am-Ga₂O₃, Ga atom (with a share of the trapped electrons; neighbours O at 1.90, 1.93, 2.05 and 2.19 Å; nearest metal Ga at 2.36 Å; 1.92 Å from the defect) at an O vacancy holding one H (charge -1; as H on metal; the missing O was bonded to 3 Ga; nearest metals Ga at 1.7 Å, Ga at 1.9 Å, Ga at 2.2 Å, Ga at 2.7 Å and Ga at 3.2 Å) by LAK ΔSCF on r2SCAN geometries (remark: not checked against measurements; a learned potential made the glass; metals trap two of the electrons, and in HSE06 such forms are almost never as stable as charge +1; without the cell's charged background, about 0.2 eV higher per unit of positive charge) -> ΔBE(Ga 2p) relative to the Ga mean in the defect-free film -0.75 eV
bare TiN(100), reaction [C6H13S]* + MoCl5 → Cl* + [C6H13S]MoCl4 at a full inhibitor layer of hexanethiol (bound by HexSH → C6H13S* + ½ H2; 5.6 per nm²), 1.78 nm² cell by r2SCAN+rVV10 (remark: not checked against measurements) -> ΔE_rxn (separated reactants → separated products) 0.58 eV